SevenNet-l3i5 (machine-learned potential) run on PbPdAg₂O₄ (I4̄m2) finished: lowest zone-center optical phonon frequency (negative if imaginary) = -205.0 1/cm
DFT (PBEsol) run on Fe5Ni (P-6m2) (remark: not the ground state) finished: magnetic moment per atom = 0.37 Bohr magnetons per atom
DFT (r2SCAN) run on NbVO₄ (P2₁) finished: largest single-site spin moment (m_max) = 1.486 Bohr magnetons
DFT (PBE) run on SnSiO₄ (P3̄m1) finished: directional harmonic mean hole mass ⟨1/mh*⟩⁻¹ = 2.123 m_e
PBE+D3(BJ) run on SnVSe₄ (P2/m), under uniaxial strain of +1.2% in the [001] direction finished: longest V bond length in the first coordination shell = 2.522 Å, average transverse strain = -0.415 %
r2SCAN+SOC run on Ge₃Sn (Cm) (remark: doubtful: it includes the strain energy of another functional's geometry) finished: formation energy from the elements = 0.05 eV per atom
rigid-ion Morse (force field) run on TiSi2O6 (C222), -1.5% biaxial strain in the (100) plane finished: strain energy = 3.756 meV atom⁻¹, half-trace of the in-plane stress tensor (compression negative) = -2.582 GPa
DFT (PBE) run on BiNaSSe (I4₁md), (110) in-plane biaxial strain of -0.5% (remark: doubtful: the k-points may have missed a band edge, or a crossing of bands) finished: electron band mass = 0.13 m_e